Calculated properties

monoclinic CaHfNa2Te4 (P2/m) (-2.4% equibiaxial strain in (001), other strain components zero) was studied in DFT-r2SCAN, where its lowest Γ-point phonon frequency excluding acoustic modes (imaginary reported as negative) equals 51.71 1/cm.
orthorhombic AuLa4Ru (Cmmm) was studied in DFT-PBEsol, where its lowest Γ-point phonon frequency excluding acoustic modes (imaginary reported as negative) equals -30.05 1/cm.
Ni2SiO4 (Fd-3m) (+3% biaxial strain in the (111) plane, other dimensions held) was studied in PET-OMat-S (machine-learned potential), where its lowest Γ-point phonon frequency excluding acoustic modes (imaginary reported as negative) equals 135.5 1/cm.
Within DFT-r2SCAN, omega-Nb (P6/mmm) (-1.5% uniaxial strain along [1-100]) is found to have a lowest Γ-point phonon frequency excluding acoustic modes (imaginary reported as negative) of -165.3 1/cm.
Within DFT (LDA), tetragonal AgAl3As2Se2 (P-4m2) is found to have a lowest Γ-point phonon frequency excluding acoustic modes (imaginary reported as negative) of 33.53 1/cm.
tetragonal BHf5N4 (I4/m) (pressure: 6 GPa) was studied in DFT-PBEsol, where its lowest Γ-point phonon frequency excluding acoustic modes (imaginary reported as negative) equals 134.1 1/cm.
tetragonal dicesium pentafluoroaluminate (Cs2AlF5) (P4/mmm) was studied in DFT-HSE06, where its lowest Γ-point phonon frequency excluding acoustic modes (imaginary reported as negative) equals 50.88 1/cm.
PdAgZn2 (Fm-3m) was studied in HISS, where its lowest Γ-point phonon frequency excluding acoustic modes (imaginary reported as negative) equals 117.1 1/cm.
2H-germanium was studied in DFT (LDA), where its lowest Γ-point phonon frequency excluding acoustic modes (imaginary reported as negative) equals 47.55 1/cm.
Within DFT-r2SCAN, tetragonal CoZr2 (I4/mcm) is found to have a lowest Γ-point phonon frequency excluding acoustic modes (imaginary reported as negative) of 87.14 1/cm.
orthorhombic Ni2Re (Cmcm) was studied in DFT-r2SCAN, where its lowest Γ-point phonon frequency excluding acoustic modes (imaginary reported as negative) equals 130.9 1/cm.
Within DFT-PBEsol, triclinic K2Se3Sn (P-1) (-1.5% equibiaxial strain in (001), other strain components zero) is found to have a lowest Γ-point phonon frequency excluding acoustic modes (imaginary reported as negative) of 34.92 1/cm, an ε∞ (isotropic average) of 4.990 and an orientationally averaged refractive index in the long-wavelength limit of 2.234.
L12 Pd3Ti ((001) biaxial strain, ε = -1%) was studied in DFT-PBEsol, where its lowest Γ-point phonon frequency excluding acoustic modes (imaginary reported as negative) equals 139.3 1/cm.
Within PET-OMat-S (machine-learned potential), CuPt2NiAl4 (Cmmm) (remark: doubtful: it relaxed to a cell whose proportions differ from the given one's by over 8%) is found to have a lowest Γ-point phonon frequency excluding acoustic modes (imaginary reported as negative) of 55.17 1/cm.
Within DFT-r2SCAN, orthorhombic Ba5SSe4 (Immm) is found to have a lowest Γ-point phonon frequency excluding acoustic modes (imaginary reported as negative) of 51.43 1/cm, an ε∞ (isotropic average) of 4.682 and an orientationally averaged refractive index in the long-wavelength limit of 2.164.
Within DFT-PBEsol, monoclinic Mg2S3Zn (Cc) (same cell size and shape as Mg2ZnSe3) is found to have a lowest Γ-point phonon frequency excluding acoustic modes (imaginary reported as negative) of 83.86 1/cm.
Within DFT-r2SCAN, trigonal CGeSi6 (P3m1) ((0001) biaxial strain, ε = +1.5%) is found to have a lowest Γ-point phonon frequency excluding acoustic modes (imaginary reported as negative) of 73.89 1/cm.
Within DFT-PBEsol, tetragonal Rb4SSe (P4/mmm) (+1% equibiaxial strain in (001), other strain components zero) is found to have a lowest Γ-point phonon frequency excluding acoustic modes (imaginary reported as negative) of 45.78 1/cm, an ε∞ (isotropic average) of 3.332, an orientationally averaged refractive index in the long-wavelength limit of 1.825 and an extraordinary minus ordinary refractive index of -0.001.
Within DFT-r2SCAN, orthorhombic Al3As2InSb2 (Amm2) is found to have a lowest Γ-point phonon frequency excluding acoustic modes (imaginary reported as negative) of 42.52 1/cm.
monoclinic AgAu2RbSe2 (C2/m) (same cell size and shape as CsAgAu2Se2) was studied in DFT-PBEsol, where its lowest Γ-point phonon frequency excluding acoustic modes (imaginary reported as negative) equals 32.87 1/cm, its ε∞ (isotropic average) equals 6.004 and its orientationally averaged refractive index in the long-wavelength limit equals 2.450.
orthorhombic AlMgRu (Pmmm) was studied in DFT-r2SCAN, where its lowest Γ-point phonon frequency excluding acoustic modes (imaginary reported as negative) equals 160.2 1/cm.
Mg2Zn2S3Te (Amm2) (at 4 GPa) was studied in DFT-PBEsol, where its lowest Γ-point phonon frequency excluding acoustic modes (imaginary reported as negative) equals 35.93 1/cm.
Within DFT (LDA), orthorhombic CGe3Si2Sn2 (Amm2) is found to have a lowest Γ-point phonon frequency excluding acoustic modes (imaginary reported as negative) of 48.09 1/cm.
orthorhombic MgPbSnTe3 (Imm2) was studied in DFT-PBEsol, where its lowest Γ-point phonon frequency excluding acoustic modes (imaginary reported as negative) equals 40.33 1/cm.
Within DFT-PBEsol, hexagonal CFO3RbSr (P-6m2) (+2% equibiaxial strain in (10-10), other strain components zero) is found to have a lowest Γ-point phonon frequency excluding acoustic modes (imaginary reported as negative) of 72.90 1/cm, an ε∞ (isotropic average) of 2.407 and an orientationally averaged refractive index in the long-wavelength limit of 1.552.
tetragonal F2Mn2OSr2Te2 (I4/mmm) (-1.5% axial strain in the [110] direction) was studied in CHGNet 0.3.0 (machine-learned potential), where its lowest Γ-point phonon frequency excluding acoustic modes (imaginary reported as negative) equals 13.05 1/cm.
rhombohedral CGe3NbSi3 (R3m) was studied in DFT-PBEsol, where its lowest Γ-point phonon frequency excluding acoustic modes (imaginary reported as negative) equals 49.57 1/cm.
Within DFT-r2SCAN, trigonal As2CsK2Rb3 (P3m1) (-2% axial strain in the [0001] direction) is found to have a lowest Γ-point phonon frequency excluding acoustic modes (imaginary reported as negative) of 37.13 1/cm.
Within SevenNet-l3i5 (machine-learned potential), K2RbScI6 (R3) is found to have a lowest Γ-point phonon frequency excluding acoustic modes (imaginary reported as negative) of 23.45 1/cm.
Within DFT-PBEsol, tetragonal Cl5Fr2NbSe (I4mm) is found to have a lowest Γ-point phonon frequency excluding acoustic modes (imaginary reported as negative) of 33.53 1/cm, an ε∞ (isotropic average) of 3.625 and an orientationally averaged refractive index in the long-wavelength limit of 1.904.
Within BEEF-vdW, tetragonal LaNiSc2 (P4/mmm) is found to have a lowest Γ-point phonon frequency excluding acoustic modes (imaginary reported as negative) of 103.8 1/cm.
rhombohedral Al7As3P2Sb2 (R3m) ((10-10) biaxial strain, ε = +3%) was studied in PET-MAD-S 1.6 (machine-learned potential), where its lowest Γ-point phonon frequency excluding acoustic modes (imaginary reported as negative) equals 36.60 1/cm.